{"formula": "Mg17Ta8N24", "sg": "C2/m", "xc": "DFT-PBEsol", "enthalpy of formation [eV atom⁻¹]": -1.07}
{"formula": "CaO (calcium oxide)", "sg": "P6_3/mmc", "expt.": "CaO (NaCl type, Fm-3m): smallest direct gap = 6.88 eV (single crystal, 2 K, direct gap at X point); CaO (cubic, Fm-3m): density = 3.34 g/cm³ (298 K)", "xc": "HSEsol", "calculated Eg (direct) [eV]": 4.55, "density ρ [g/cm³]": 2.92, "formation energy with respect to competing phases [meV atom⁻¹]": 99}
{"formula": "Y3BiO3", "sg": "C2/m", "xc": "DFT (r2SCAN)", "calculated Eg (direct) [eV]": 1.03}
{"formula": "RaSi5PN9", "sg": "Cc", "xc": "hybrid DFT (HSE06)", "calculated band gap in the presence of spin-orbit coupling [eV]": 5.35}